Relaxed structures from a DFT study of the reaction N2H4 → NHNH2* + H* (dissociative adsorption) on bare Pt(111)

They can include metastable forms and reference structures, such as a clean host or a free molecule. Learned potentials proposed many of the starting structures, and made any amorphous part.

A slab (H4N2Pt64), relaxed in r2SCAN+rVV10 with the first 32 atoms held:
70
Lattice="11.1024 0 0 -5.5512 9.615 0 0 0 22.5" pbc="T T F"
Pt 0 1.603 6
Pt 2.776 1.603 6
Pt 5.551 1.603 6
Pt 8.327 1.603 6
Pt -1.388 4.006 6
Pt 1.388 4.006 6
Pt 4.163 4.006 6
Pt 6.939 4.006 6
Pt -2.776 6.41 6
Pt 0 6.41 6
Pt 2.776 6.41 6
Pt 5.551 6.41 6
Pt -4.163 8.814 6
Pt -1.388 8.814 6
Pt 1.388 8.814 6
Pt 4.163 8.814 6
Pt 1.388 0.801 8.266
Pt 4.163 0.801 8.266
Pt 6.939 0.801 8.266
Pt 9.715 0.801 8.266
Pt 0 3.205 8.266
Pt 2.776 3.205 8.266
Pt 5.551 3.205 8.266
Pt 8.327 3.205 8.266
Pt -1.388 5.609 8.266
Pt 1.388 5.609 8.266
Pt 4.163 5.609 8.266
Pt 6.939 5.609 8.266
Pt -2.776 8.012 8.266
Pt 0 8.012 8.266
Pt 2.776 8.012 8.266
Pt 5.551 8.012 8.266
Pt 0 0.001 10.511
Pt 5.553 0.001 10.51
Pt -1.389 2.404 10.509
Pt 1.389 2.403 10.51
Pt 4.167 2.405 10.502
Pt 6.937 2.405 10.503
Pt -2.775 4.808 10.512
Pt 0 4.809 10.51
Pt 2.776 4.808 10.513
Pt 5.551 4.82 10.543
Pt -1.388 7.215 10.501
Pt 1.39 7.214 10.502
Pt 4.174 7.206 10.544
Pt 6.925 7.203 10.547
Pt -2.773 9.614 10.501
Pt 2.776 9.613 10.503
Pt 0.001 1.609 12.795
Pt 2.779 1.606 12.793
Pt 5.552 1.6 12.793
Pt 8.326 1.602 12.793
Pt -1.383 4.004 12.794
Pt 1.386 4.006 12.794
Pt 4.152 3.984 12.79
Pt 6.955 3.984 12.792
Pt -2.745 6.408 12.787
Pt 0.003 6.412 12.793
Pt 2.75 6.412 12.79
Pt -4.149 8.842 12.785
Pt -1.386 8.815 12.794
Pt 1.386 8.816 12.792
Pt 4.153 8.839 12.792
Pt 5.55 6.41 12.893
N 5.511 6.385 14.973
H 5.51 5.407 15.256
H 4.617 6.783 15.257
H -3.68 6.662 15.378
H -4.562 8.018 15.381
N 6.54 7.052 15.717

A slab (H4N2Pt64), relaxed in r2SCAN+rVV10 with the first 32 atoms held:
70
Lattice="11.1024 0 0 -5.5512 9.615 0 0 0 22.5" pbc="T T F"
Pt 0 1.603 6
Pt 2.776 1.603 6
Pt 5.551 1.603 6
Pt 8.327 1.603 6
Pt -1.388 4.006 6
Pt 1.388 4.006 6
Pt 4.163 4.006 6
Pt 6.939 4.006 6
Pt -2.776 6.41 6
Pt 0 6.41 6
Pt 2.776 6.41 6
Pt 5.551 6.41 6
Pt -4.163 8.814 6
Pt -1.388 8.814 6
Pt 1.388 8.814 6
Pt 4.163 8.814 6
Pt 1.388 0.801 8.266
Pt 4.163 0.801 8.266
Pt 6.939 0.801 8.266
Pt 9.715 0.801 8.266
Pt 0 3.205 8.266
Pt 2.776 3.205 8.266
Pt 5.551 3.205 8.266
Pt 8.327 3.205 8.266
Pt -1.388 5.609 8.266
Pt 1.388 5.609 8.266
Pt 4.163 5.609 8.266
Pt 6.939 5.609 8.266
Pt -2.776 8.012 8.266
Pt 0 8.012 8.266
Pt 2.776 8.012 8.266
Pt 5.551 8.012 8.266
Pt -0.013 0.021 10.502
Pt 2.782 0.021 10.504
Pt 5.551 -0.001 10.506
Pt 8.323 0 10.506
Pt -1.393 2.416 10.505
Pt 1.386 2.422 10.51
Pt 4.165 2.416 10.505
Pt 6.937 2.4 10.484
Pt -2.774 4.824 10.523
Pt 0.003 4.825 10.516
Pt 2.773 4.827 10.516
Pt 5.551 4.821 10.521
Pt -4.166 7.229 10.513
Pt 1.387 7.225 10.504
Pt -1.416 7.21 10.562
Pt 4.193 7.21 10.572
Pt 6.943 3.974 12.746
Pt 5.547 1.631 12.794
Pt 8.32 1.63 12.795
Pt -0.004 1.656 12.802
Pt 2.774 1.657 12.802
Pt -1.376 4.024 12.793
Pt 1.385 4.044 12.807
Pt 4.15 4.03 12.789
Pt -2.742 6.467 12.83
Pt 0.026 6.45 12.813
Pt 2.737 6.453 12.817
Pt 5.495 6.494 12.837
Pt -4.168 8.921 12.759
Pt -1.378 8.887 12.809
Pt 1.38 8.852 12.808
Pt 4.138 8.897 12.814
N 6.216 6.258 14.847
N -3.447 6.504 14.856
H 6.065 5.267 15.041
H -3.292 7.467 15.154
H -2.975 5.851 15.479
H 5.745 6.84 15.538

A slab (H4N2Pt64), relaxed in r2SCAN+rVV10 with the first 32 atoms held:
70
Lattice="11.1024 0 0 -5.5512 9.615 0 0 0 22.5" pbc="T T F"
Pt 0 1.603 6
Pt 2.776 1.603 6
Pt 5.551 1.603 6
Pt 8.327 1.603 6
Pt -1.388 4.006 6
Pt 1.388 4.006 6
Pt 4.163 4.006 6
Pt 6.939 4.006 6
Pt -2.776 6.41 6
Pt 0 6.41 6
Pt 2.776 6.41 6
Pt 5.551 6.41 6
Pt -4.163 8.814 6
Pt -1.388 8.814 6
Pt 1.388 8.814 6
Pt 4.163 8.814 6
Pt 1.388 0.801 8.266
Pt 4.163 0.801 8.266
Pt 6.939 0.801 8.266
Pt 9.715 0.801 8.266
Pt 0 3.205 8.266
Pt 2.776 3.205 8.266
Pt 5.551 3.205 8.266
Pt 8.327 3.205 8.266
Pt -1.388 5.609 8.266
Pt 1.388 5.609 8.266
Pt 4.163 5.609 8.266
Pt 6.939 5.609 8.266
Pt -2.776 8.012 8.266
Pt 0 8.012 8.266
Pt 2.776 8.012 8.266
Pt 5.551 8.012 8.266
Pt 0.002 0 10.512
Pt 5.554 0.001 10.511
Pt -1.387 2.403 10.509
Pt 1.391 2.403 10.509
Pt 4.168 2.404 10.502
Pt 6.939 2.405 10.503
Pt -2.774 4.807 10.511
Pt 0.001 4.809 10.51
Pt 2.778 4.807 10.512
Pt 5.554 4.821 10.545
Pt -1.386 7.215 10.5
Pt 1.392 7.213 10.503
Pt 4.174 7.206 10.541
Pt 6.925 7.204 10.547
Pt -2.772 9.611 10.503
Pt 2.776 9.614 10.502
Pt 0.004 1.607 12.793
Pt 2.781 1.603 12.793
Pt 5.556 1.601 12.792
Pt 8.33 1.603 12.792
Pt -1.379 4.004 12.796
Pt 1.389 4.005 12.793
Pt 4.154 3.982 12.79
Pt 6.958 3.984 12.794
Pt -2.741 6.408 12.781
Pt 0.008 6.412 12.793
Pt 2.755 6.411 12.79
Pt -4.146 8.841 12.792
Pt -1.382 8.816 12.794
Pt 1.39 8.817 12.792
Pt 4.156 8.839 12.789
Pt 5.555 6.409 12.894
N 5.511 6.4 14.974
H 5.145 5.493 15.258
H 4.83 7.103 15.257
H 7.386 5.942 15.388
H -4.027 7.531 15.38
N 6.714 6.637 15.717

A slab (H4N2Pt64), relaxed in r2SCAN+rVV10 with the first 32 atoms held:
70
Lattice="11.1024 0 0 -5.5512 9.615 0 0 0 22.5" pbc="T T F"
Pt 0 1.602 6
Pt 2.776 1.602 6
Pt 5.551 1.602 6
Pt 8.327 1.602 6
Pt -1.388 4.006 6
Pt 1.388 4.006 6
Pt 4.163 4.006 6
Pt 6.939 4.006 6
Pt -2.776 6.41 6
Pt 0 6.41 6
Pt 2.776 6.41 6
Pt 5.551 6.41 6
Pt -4.163 8.814 6
Pt -1.388 8.814 6
Pt 1.388 8.814 6
Pt 4.163 8.814 6
Pt 1.388 0.801 8.266
Pt 4.163 0.801 8.266
Pt 6.939 0.801 8.266
Pt 9.715 0.801 8.266
Pt 0 3.205 8.266
Pt 2.776 3.205 8.266
Pt 5.551 3.205 8.266
Pt 8.327 3.205 8.266
Pt -1.388 5.609 8.266
Pt 1.388 5.609 8.266
Pt 4.163 5.609 8.266
Pt 6.939 5.609 8.266
Pt -2.776 8.012 8.266
Pt 0 8.012 8.266
Pt 2.776 8.012 8.266
Pt 5.551 8.012 8.266
Pt -0.001 0.002 10.511
Pt 5.549 0.001 10.51
Pt 8.322 0 10.499
Pt 1.388 2.405 10.508
Pt 4.164 2.405 10.502
Pt 6.935 2.407 10.502
Pt 9.713 2.404 10.509
Pt -2.777 4.809 10.512
Pt -0.001 4.811 10.509
Pt 2.774 4.809 10.512
Pt 5.55 4.82 10.54
Pt -1.391 7.215 10.502
Pt 1.389 7.215 10.503
Pt 4.176 7.203 10.547
Pt 6.926 7.206 10.545
Pt -2.776 9.614 10.502
Pt -0.003 1.611 12.794
Pt 2.773 1.605 12.791
Pt 5.547 1.603 12.791
Pt 8.32 1.609 12.791
Pt -1.388 4.008 12.793
Pt 1.38 4.007 12.793
Pt 4.144 3.986 12.789
Pt 6.947 3.988 12.79
Pt -2.752 6.414 12.789
Pt -0.005 6.414 12.792
Pt 2.742 6.411 12.792
Pt -4.154 8.84 12.792
Pt -1.389 8.818 12.791
Pt 1.382 8.818 12.793
Pt 4.146 8.843 12.779
Pt 5.548 6.411 12.893
N 5.573 6.374 14.973
H 5.207 5.467 15.255
H 6.551 6.407 15.256
H 3.906 7.349 15.381
H 5.236 8.273 15.392
N 4.87 7.377 15.718

A slab (H4N2Pt64), relaxed in r2SCAN+rVV10 with the first 32 atoms held:
70
Lattice="11.1024 0 0 -5.5512 9.615 0 0 0 22.5" pbc="T T F"
Pt 0 1.603 6
Pt 2.776 1.603 6
Pt 5.551 1.603 6
Pt 8.327 1.603 6
Pt -1.388 4.006 6
Pt 1.388 4.006 6
Pt 4.163 4.006 6
Pt 6.939 4.006 6
Pt -2.776 6.41 6
Pt 0 6.41 6
Pt 2.776 6.41 6
Pt 5.551 6.41 6
Pt -4.163 8.814 6
Pt -1.388 8.814 6
Pt 1.388 8.814 6
Pt 4.163 8.814 6
Pt 1.388 0.801 8.266
Pt 4.163 0.801 8.266
Pt 6.939 0.801 8.266
Pt 9.715 0.801 8.266
Pt 0 3.205 8.266
Pt 2.776 3.205 8.266
Pt 5.551 3.205 8.266
Pt 8.327 3.205 8.266
Pt -1.388 5.609 8.266
Pt 1.388 5.609 8.266
Pt 4.163 5.609 8.266
Pt 6.939 5.609 8.266
Pt -2.776 8.012 8.266
Pt 0 8.012 8.266
Pt 2.776 8.012 8.266
Pt 5.551 8.012 8.266
Pt -1.373 2.42 10.506
Pt 1.39 2.41 10.503
Pt 4.176 2.405 10.529
Pt 6.95 2.398 10.507
Pt -0.012 4.82 10.513
Pt 2.806 4.792 10.548
Pt 5.558 4.801 10.527
Pt -4.146 7.205 10.509
Pt -1.387 7.205 10.523
Pt 1.362 7.202 10.505
Pt 4.157 7.205 10.503
Pt -5.546 9.611 10.503
Pt -2.771 9.609 10.499
Pt 2.778 9.598 10.496
Pt 5.554 0.044 10.573
Pt 8.29 4.785 10.592
Pt 5.61 1.499 12.844
Pt 8.409 1.546 12.754
Pt 0.022 1.577 12.803
Pt 2.766 1.586 12.766
Pt 1.341 3.995 12.803
Pt 7.035 3.992 12.834
Pt 4.005 4.104 12.793
Pt 5.554 6.435 12.766
Pt 2.747 6.466 12.811
Pt -4.158 8.814 12.801
Pt -1.398 8.809 12.802
Pt 1.424 8.769 12.808
Pt 4.191 8.804 12.805
Pt -1.333 3.954 12.858
Pt -2.797 6.45 12.854
Pt 0.027 6.432 12.869
H -1.38 5.616 13.711
N 6.012 2.93 14.296
N 4.809 3.626 14.687
H 6.548 2.627 15.107
H 4.19 3.008 15.21
H 5.038 4.465 15.219

A slab (H4N2Pt64), relaxed in r2SCAN+rVV10 with the first 32 atoms held:
70
Lattice="11.1024 0 0 -5.5512 9.615 0 0 0 22.5" pbc="T T F"
Pt 0 1.603 6
Pt 2.776 1.603 6
Pt 5.551 1.603 6
Pt 8.327 1.603 6
Pt -1.388 4.006 6
Pt 1.388 4.006 6
Pt 4.163 4.006 6
Pt 6.939 4.006 6
Pt -2.776 6.41 6
Pt 0 6.41 6
Pt 2.776 6.41 6
Pt 5.551 6.41 6
Pt -4.163 8.814 6
Pt -1.388 8.814 6
Pt 1.388 8.814 6
Pt 4.163 8.814 6
Pt 1.388 0.801 8.266
Pt 4.163 0.801 8.266
Pt 6.939 0.801 8.266
Pt 9.715 0.801 8.266
Pt 0 3.205 8.266
Pt 2.776 3.205 8.266
Pt 5.551 3.205 8.266
Pt 8.327 3.205 8.266
Pt -1.388 5.609 8.266
Pt 1.388 5.609 8.266
Pt 4.163 5.609 8.266
Pt 6.939 5.609 8.266
Pt -2.776 8.012 8.266
Pt 0 8.012 8.266
Pt 2.776 8.012 8.266
Pt 5.551 8.012 8.266
Pt -1.373 2.406 10.494
Pt 1.389 2.41 10.504
Pt 4.176 2.404 10.53
Pt 6.951 2.399 10.508
Pt -0.007 4.822 10.508
Pt 2.806 4.79 10.548
Pt 5.558 4.798 10.529
Pt -4.138 7.201 10.517
Pt -1.387 7.2 10.529
Pt 1.354 7.199 10.514
Pt 4.156 7.2 10.504
Pt -5.545 9.603 10.502
Pt -2.771 9.609 10.499
Pt 2.776 9.59 10.496
Pt 5.553 0.045 10.572
Pt 8.289 4.788 10.589
Pt 5.613 1.503 12.843
Pt 8.408 1.543 12.754
Pt 0.022 1.574 12.803
Pt 2.766 1.588 12.766
Pt -1.328 3.952 12.8
Pt 1.331 3.996 12.808
Pt 7.05 3.997 12.839
Pt 4 4.105 12.795
Pt 5.563 6.429 12.763
Pt 2.734 6.461 12.808
Pt -4.163 8.816 12.799
Pt -1.398 8.818 12.797
Pt 1.425 8.77 12.809
Pt 4.189 8.796 12.803
Pt -2.785 6.443 12.883
Pt 0.011 6.418 12.901
H -1.391 6.209 13.914
N 6.016 2.935 14.294
N 4.813 3.631 14.685
H 6.548 2.627 15.106
H 4.197 3.013 15.212
H 5.043 4.472 15.214

A slab (H4N2Pt64), relaxed in r2SCAN+rVV10 with the first 32 atoms held:
70
Lattice="11.1024 0 0 -5.5512 9.615 0 0 0 22.5" pbc="T T F"
Pt 0 1.603 6
Pt 2.776 1.603 6
Pt 5.551 1.603 6
Pt 8.327 1.603 6
Pt -1.388 4.006 6
Pt 1.388 4.006 6
Pt 4.163 4.006 6
Pt 6.939 4.006 6
Pt -2.776 6.41 6
Pt 0 6.41 6
Pt 2.776 6.41 6
Pt 5.551 6.41 6
Pt -4.163 8.814 6
Pt -1.388 8.814 6
Pt 1.388 8.814 6
Pt 4.163 8.814 6
Pt 1.388 0.801 8.266
Pt 4.163 0.801 8.266
Pt 6.939 0.801 8.266
Pt 9.715 0.801 8.266
Pt 0 3.205 8.266
Pt 2.776 3.205 8.266
Pt 5.551 3.205 8.266
Pt 8.327 3.205 8.266
Pt -1.388 5.609 8.266
Pt 1.388 5.609 8.266
Pt 4.163 5.609 8.266
Pt 6.939 5.609 8.266
Pt -2.776 8.012 8.266
Pt 0 8.012 8.266
Pt 2.776 8.012 8.266
Pt 5.551 8.012 8.266
Pt 1.387 2.405 10.5
Pt 4.155 2.416 10.504
Pt 6.935 2.404 10.518
Pt 9.708 2.397 10.528
Pt 0.012 4.812 10.484
Pt 2.796 4.814 10.519
Pt 8.32 4.803 10.532
Pt -1.383 7.204 10.5
Pt 1.415 7.208 10.509
Pt 4.173 7.203 10.52
Pt 6.929 7.202 10.517
Pt -2.777 9.609 10.504
Pt 0 9.602 10.497
Pt 5.552 9.609 10.509
Pt 8.326 0.028 10.556
Pt 5.584 4.784 10.588
Pt 0.025 1.592 12.793
Pt 2.764 1.583 12.792
Pt 5.496 1.556 12.754
Pt -1.326 4.034 12.753
Pt 1.382 3.991 12.786
Pt 4.144 3.95 12.836
Pt -2.759 6.42 12.788
Pt 0.009 6.412 12.79
Pt 2.748 6.427 12.842
Pt 5.59 6.432 12.845
Pt -4.16 8.807 12.8
Pt -1.397 8.796 12.793
Pt 1.369 8.788 12.799
Pt 4.175 8.819 12.8
Pt 8.321 1.582 12.865
Pt 6.966 3.972 12.919
H 4.168 5.597 13.687
N 7.975 2.181 14.853
N 7.411 3.5 14.855
H 8.193 4.117 15.089
H 7.28 1.534 15.217
H 8.837 2.124 15.392

A slab (H4N2Pt64), relaxed in r2SCAN+rVV10 with the first 32 atoms held:
70
Lattice="11.1024 0 0 -5.5512 9.615 0 0 0 22.5" pbc="T T F"
Pt 0 1.602 6
Pt 2.776 1.602 6
Pt 5.551 1.602 6
Pt 8.327 1.602 6
Pt -1.388 4.006 6
Pt 1.388 4.006 6
Pt 4.163 4.006 6
Pt 6.939 4.006 6
Pt -2.776 6.41 6
Pt 0 6.41 6
Pt 2.776 6.41 6
Pt 5.551 6.41 6
Pt -4.163 8.814 6
Pt -1.388 8.814 6
Pt 1.388 8.814 6
Pt 4.163 8.814 6
Pt 1.388 0.801 8.266
Pt 4.163 0.801 8.266
Pt 6.939 0.801 8.266
Pt 9.715 0.801 8.266
Pt 0 3.205 8.266
Pt 2.776 3.205 8.266
Pt 5.551 3.205 8.266
Pt 8.327 3.205 8.266
Pt -1.388 5.609 8.266
Pt 1.388 5.609 8.266
Pt 4.163 5.609 8.266
Pt 6.939 5.609 8.266
Pt -2.776 8.012 8.266
Pt 0 8.012 8.266
Pt 2.776 8.012 8.266
Pt 5.551 8.012 8.266
Pt -1.371 2.41 10.496
Pt 1.395 2.413 10.506
Pt 4.18 2.405 10.527
Pt 6.95 2.407 10.513
Pt 0.001 4.82 10.495
Pt 2.812 4.791 10.549
Pt 5.563 4.8 10.541
Pt -4.152 7.204 10.518
Pt -1.391 7.203 10.512
Pt 1.38 7.209 10.493
Pt 4.173 7.199 10.515
Pt -5.543 9.611 10.502
Pt -2.766 9.609 10.499
Pt 2.782 9.598 10.495
Pt 5.557 0.043 10.567
Pt 8.291 4.786 10.593
Pt 5.606 1.485 12.833
Pt 0.029 1.588 12.802
Pt 2.773 1.589 12.766
Pt 8.414 1.555 12.751
Pt -1.301 3.994 12.804
Pt 1.337 4.013 12.815
Pt 3.998 4.095 12.794
Pt 0.006 6.413 12.818
Pt 2.744 6.465 12.81
Pt 5.534 6.451 12.814
Pt -4.148 8.837 12.793
Pt -1.382 8.792 12.805
Pt 1.427 8.764 12.806
Pt 4.19 8.814 12.799
Pt 7.074 3.959 12.875
Pt -2.711 6.456 12.854
H 6.928 5.715 13.682
N 5.996 2.88 14.308
N 4.804 3.602 14.684
H 6.509 2.558 15.127
H 4.171 2.999 15.209
H 5.043 4.44 15.213
